TiMoSe2Te2 (space group P3m1) by r2SCAN+rVV10 => a 3.518 angstrom, lattice parameter c 13.48 angstrom
SrTe3 (space group P-421m) by HSE06 => strong-absorption onset (α = 10 μm⁻¹) 2.036 eV, R(589 nm) 41.70 %, real refractive index (589 nm) 4.555, extinction coefficient at 589 nm 0.628, real refractive index (193 nm) 1.519, extinction coefficient at 193 nm 1.887
CoNiSi (space group Pnma), (001)-oriented surface, d_slab = 10.5 Å by HSE06 => workfunction 4.7 eV
Zr2TiPdNi3P4 (space group Pm) by optPBE-vdW (remark: doubtful: it includes the strain energy of another functional's geometry) => ΔE_mix vs. Pm Zr₃PdNi₃P₄ and Pm Ti₃PdNi₃P₄ 9.800 meV atom⁻¹
Sc₂S₂BrI, sheet by LDA (remark: doubtful) => ionization potential 6.2 eV
CaMgMo₂O₈ (space group P422) by WC (remark: doubtful) => hole effective mass (harmonic mean over directions) 1.818 m₀
RbAgO₂ (space group Pmmm), F atom occupying an O lattice site (FO), sublattice concentration 1/16 by optB86b-vdW (remark: doubtful: it includes the strain energy of another functional's geometry) => substitutional energy -1.4 eV
HfRuPdGa (space group I4̄m2), (100)-oriented surface, d_slab = 8.4 Å by PBEsol => density of electronic states g(E) within roughly 0.2 eV on either side of the Fermi level 0.544 states/eV per atom
PtZn₃ (space group I4/mmm), (100)-oriented surface, d_slab = 3.8 Å by r2SCAN => calculated band gap 0.0 eV
Ta3W2 (space group I4/mmm), Nb substituting for W, 1 in 10 by PBEsol => density of electronic states g(E) within roughly 0.4 eV on either side of the Fermi level 0.940 states/eV per atom
Ti2Ru (space group P4/mmm), neutral Ti vacancy (14-fold site), 24-atom cell by PBEsol => density of electronic states g(E) within roughly 0.4 eV on either side of the Fermi level 0.870 states/eV per atom
Fe₄PtPd₃ (space group Pmma), neutral Pd on the Pt site (PdPt), 32-site supercell by PBEsol => density of electronic states g(E) within roughly 0.4 eV on either side of the Fermi level 0.793 states/eV per atom, spin polarization near E_F -53.53 %, net spin magnetization integrated over the cell 51.29 μ_B, maximum spin magnetic moment on a single atom 2.940 μ_B